Calculated properties

| formula | case | method | remark | log10(equilibrium coverage) of the molecularly adsorbed species at 400 °C, as a fraction of sites and with reactions neglected |
|---|---|---|---|---|
| a-SiO₂ (4.1 OH/nm²) | MoO2Cl2 adsorbed on a full inhibitor layer of (3-aminopropyl)triethoxysilane (bound by APTES + H* → SiC7H18NO2* + C2H6O; 1.4 per nm²), at a gas pressure of 10 Pa, in a 1.45 nm² simulation cell | transition-state theory on rev-vdW-DF2//r²SCAN+rVV10 | not checked against measurements; one patch of a glass that a learned potential made; the slab has a lower form; with estimated vibrations | -8.5 |